Simulation summary

When TiCuNi3Al (space group Amm2, orthorhombic) is calculated with EAM (force field) (remark: doubtful: it relaxed to a cell whose proportions differ from the given one's by over 8%), the mean atomic volume is 13.1 Å3/atom. When Ca2TiO4 (space group P4122) (+0.5% uniaxial strain along [001]) is calculated with PBEsol, the mean atomic volume is 13.4 Å3/atom. We ran r2SCAN on Sr2Os4GeP3 (space group Amm2, orthorhombic) (at 6 GPa) and found that its mean atomic volume is 17.3 Å3/atom. When Ba2Zn7Cd (space group P-4m2, tetragonal) (-1% strain applied along the [110] axis) is calculated with r2SCAN, the mean atomic volume is 22.7 Å3/atom. When Ni3Ga (space group I4/mmm) (+1.5% uniaxial strain along [110]) is calculated with SOGGA11, the mean atomic volume is 12.4 Å3/atom. When RaVSeO6 (space group P312, trigonal) (at 6 GPa) is calculated with PBEsol, the mean atomic volume is 13.5 Å3/atom. When PbSiGe2 (space group Amm2, orthorhombic) (-1.6% strain applied along the [100] axis) is calculated with PBEsol, the mean atomic volume is 25.8 Å3/atom. We ran r2SCAN on Ta2MoO8 (space group Cmm2, orthorhombic) ((100) plane strained biaxially by +0.8%) and found that its mean atomic volume is 14.0 Å3/atom.